DFT results

transition-state theory on r2SCAN+rVV10 gives the reaction Si-O + H2O → Si-OH + H-O of one molecule with one Si-O bond in amorphous Y2Si2O7 (at one 1.66 Å bond picked as typical, with the attacked Si bonded to 4 O, and the leaving O to 1 Si and 2 Y at angles of 99° and 126° to the bond) (remark: not checked against measurements; a learned potential made the glass; other bonds change too; the search is unsure in glasses with a metal; includes the molecule's move from another atom, where it may react more easily; rough, as the saddle's unstable mode wasn't resolved; a higher saddle may lie on the way; no tunnelling or back reaction) a log10 of the rate constant in s⁻¹ (once the molecule is beside the bond, 400 °C) of 8.1 and a log10 of the rate constant in s⁻¹ (once the molecule is beside the bond, 900 °C) of 10.3.